Calculated properties

As$_2$BiCd$_2$SbSn$_2$ [No. 5] was studied in r2SCAN+SOC, where its alloy formation enthalpy from the I212121 parent compounds CdSnAsSb and CdSnAsBi equals 1.600 meV/atom.